Relaxed structures from a DFT study of the reaction Al(dmap)(CH3)2* → Al(CH3)2* + dmap* on Al/Ni-terminated NiAl(110) precovered with 2.4 dmap per nm²

They can include metastable forms and reference structures, such as a clean host or a free molecule. Learned potentials proposed many of the starting structures, and made any amorphous part.

A slab (Al56C20H48N4Ni56O4), relaxed in rev-vdW-DF2 with the first 56 atoms held:
188
Lattice="14.112 0 0 -4.704 11.6418 0 0 0 27.5" pbc="T T F"
Ni 0 0 6
Ni 7.056 0 6
Al 4.704 0.832 6
Al 11.76 0.832 6
Ni 2.352 1.663 6
Ni 9.408 1.663 6
Al 0 2.495 6
Al 7.056 2.495 6
Ni 4.704 3.326 6
Ni 11.76 3.326 6
Al 2.352 4.158 6
Al 9.408 4.158 6
Ni 0 4.989 6
Ni 7.056 4.989 6
Al -2.352 5.821 6
Al 4.704 5.821 6
Ni 2.352 6.652 6
Ni 9.408 6.652 6
Al 0 7.484 6
Al 7.056 7.484 6
Ni -2.352 8.316 6
Ni 4.704 8.316 6
Al 2.352 9.147 6
Al 9.408 9.147 6
Ni 0 9.979 6
Ni 7.056 9.979 6
Al -2.352 10.81 6
Al 4.704 10.81 6
Ni 3.528 0 8.037
Ni 10.584 0 8.037
Al 1.176 0.832 8.037
Al 8.232 0.832 8.037
Ni 5.88 1.663 8.037
Ni 12.936 1.663 8.037
Al 3.528 2.495 8.037
Al 10.584 2.495 8.037
Ni 1.176 3.326 8.037
Ni 8.232 3.326 8.037
Al -1.176 4.158 8.037
Al 5.88 4.158 8.037
Ni 3.528 4.989 8.037
Ni 10.584 4.989 8.037
Al 1.176 5.821 8.037
Al 8.232 5.821 8.037
Ni -1.176 6.652 8.037
Ni 5.88 6.652 8.037
Al 3.528 7.484 8.037
Al 10.584 7.484 8.037
Ni 1.176 8.316 8.037
Ni 8.232 8.316 8.037
Al -1.176 9.147 8.037
Al 5.88 9.147 8.037
Ni -3.528 9.979 8.037
Ni 3.528 9.979 8.037
Al 1.176 10.81 8.037
Al 8.232 10.81 8.037
Ni 0.006 0 10.027
Al 11.774 0.829 10.043
Ni 2.362 1.668 10.049
Al 2.348 4.156 10.04
Al 0.016 7.485 10.044
Al 7.064 7.49 10.046
Ni -2.333 8.331 10.024
Ni 7.07 9.992 10.028
Al -2.376 10.798 10.021
Al 4.712 10.796 10.025
Al 4.699 0.821 10.085
Ni 9.438 1.686 10.059
Al -0.001 2.5 10.061
Al 7.037 2.48 10.067
Ni 4.676 3.276 10.086
Al 9.419 4.15 10.052
Ni -0.018 4.982 10.078
Ni 7.098 4.986 10.067
Al -2.337 5.84 10.059
Al 4.714 5.798 10.052
Ni 2.371 6.648 10.058
Ni 9.395 6.64 10.07
Ni 4.684 8.283 10.081
Al 2.35 9.12 10.059
Al 9.418 9.146 10.052
Ni -0.006 9.988 10.066
Ni 2.31 11.609 10.08
Ni 11.775 3.353 10.199
Ni 3.513 4.978 11.94
Ni 10.585 5.083 11.92
Ni 5.9 6.66 11.933
Ni 3.555 9.934 11.931
Ni -1.294 11.605 11.915
Al 8.273 0.775 12.032
Ni 12.955 1.632 11.966
Ni 5.837 1.677 12.028
Ni 1.197 3.334 11.962
Ni 8.159 3.358 11.959
Ni -1.124 6.684 11.961
Ni 1.194 8.283 11.986
Ni 8.245 8.332 11.964
Ni -3.529 9.988 11.986
Ni 5.894 11.601 11.957
Al 5.856 4.172 12.11
Al 10.617 7.523 12.13
Al 5.913 9.139 12.141
Al 1.154 0.843 12.151
Al 10.652 2.376 12.211
Al 1.201 5.809 12.162
Al -1.17 9.14 12.195
Al 1.207 10.711 12.246
Al 8.239 10.805 12.2
Al 3.496 2.507 12.441
Al 8.218 5.894 12.404
Al -1.137 4.168 12.477
Al 3.536 7.464 12.604
O 9.676 3.394 13.384
O 5.96 0.294 13.628
O -1.596 4.169 14.198
O 3.912 7.369 14.33
H -0.642 11.568 14.364
N 8.391 5.737 14.617
H 3.746 10.075 14.649
C 5.034 0.322 14.728
N 3.63 2.45 14.692
H 7.359 3.911 14.652
H 10.534 5.86 14.742
C 9.445 3.415 14.798
H 2.771 4.388 14.83
H 4.542 4.369 14.773
H 6.291 6.098 14.766
H 0.177 6.271 14.811
H 7.312 7.546 14.831
H 2.347 0.765 14.95
H 8.222 1.614 14.899
H -0.699 1.75 14.888
H 1.538 2.347 14.867
H 5.723 2.346 14.892
H 9.656 7.412 14.856
H 9.969 1.327 15.098
H 0.244 4.066 15.14
C 8.272 4.337 15.107
C 9.636 6.35 15.141
C 4.845 1.761 15.211
C 3.663 3.85 15.178
H 10.374 3.801 15.25
C 7.237 6.5 15.158
C 2.417 1.818 15.254
C 9.149 2.02 15.339
C -0.832 3.87 15.346
H 5.228 9.419 15.388
H 1.03 10.047 15.435
C 3.531 8.078 15.494
H 2.424 8.151 15.53
C 4.132 9.483 15.495
H -0.186 7.796 15.619
C 13.122 2.396 15.731
C -0.072 6.714 15.787
C 0.851 11.057 15.834
H 12.069 2.178 15.967
H 8.134 4.362 16.207
H 9.644 6.28 16.245
H 1.801 11.442 16.236
H 4.796 1.79 16.317
H 3.697 3.857 16.284
N -1.329 6.171 16.28
H 7.241 6.45 16.263
H 2.432 1.884 16.359
H 9.032 2.051 16.435
H 4.261 6.261 16.372
H 3.911 10.018 16.433
C -1.255 4.742 16.539
H 0.777 6.55 16.49
H -0.379 2.139 16.612
C 3.983 7.261 16.731
H 0.119 10.986 16.655
H 11.858 4.412 16.88
H 4.906 7.72 17.168
H -1.89 7.949 17.242
H -0.542 4.519 17.375
C -1.755 6.88 17.473
H 2.115 9.011 17.588
H 11.397 6.477 17.832
N 2.957 7.089 17.756
H 3.658 5.192 18.319
H -1.019 6.798 18.309
C 2.534 8.345 18.353
C 3.4 6.158 18.779
H 3.371 8.88 18.861
H 1.749 8.15 19.099
H 4.295 6.524 19.335
H 2.592 5.99 19.507
